## (001) facet of monoclinic HfO<sub>2</sub> hydroxylated to 7.6 bridging OH sites per nm², band of the rock of CH3 bonded to Si (mixed with the antisymmetric Si-C stretch of CH3 bonded to Si; the 3rd highest in wavenumber of 3 such; 2 modes per cell) at the reacting site after the step O-H* + SiMe3(NMe2) → O-SiMe3* + HNMe2, 1.1 nm² cell
rev-vdW-DF2 results
remark: not checked against measurements; the product may have lower forms
IR intensity per cell from the dynamic dipole normal to the surface: 0.4 km/mol

## α-quartz SiO2 in P3221, C on O's site next to N on O's site, charge +1, atom: C with 1 N at 1.33 Å and 2 Si at 1.94 to 1.96 Å, part of the defect
r2SCAN ΔSCF results
remark: such values missed their lab check
initial-state contribution to the C 1s core-level shift relative to substitutional C on the Si site in charge state 0: -3.35 eV